Calculated properties

- wurtzite AlN, germanium–lithium defect pair (Ge_Al–Li_Al), charge +1, spin 1, about C1 symmetry, nucleus: Li with 4 N at 1.90 to 2.30 Å, part of the defect, 2.17 Å from the atom with the most spin: r2SCAN on HSE06 geometries (remark: the ground state is unsure) isotropic ⁷Li hyperfine coupling a -6.55 MHz, axial ⁷Li hyperfine coupling b (A∥ = a + 2b) -1.47 MHz, quadrupole coupling eQVzz/h of ⁷Li 0.37 MHz, net spin on the atom (in its Voronoi cell) 0.064 electrons
- m-HfO2, strontium–lithium defect pair (Sr_Hf–Li_i), charge 0, spin 1/2, about C1 symmetry, nucleus: Li with 4 O at 1.83 to 2.01 Å and 3 Hf at 2.57 to 2.76 Å, part of the defect, 2.79 Å from the atom with the most spin: r2SCAN on HSE06 geometries (remark: this charge is never the stable one) isotropic ⁷Li hyperfine coupling a -1.72 MHz, axial ⁷Li hyperfine coupling b (A∥ = a + 2b) 1.58 MHz, quadrupole coupling eQVzz/h of ⁷Li -0.25 MHz, net spin on the atom (in its Voronoi cell) -0.004 electrons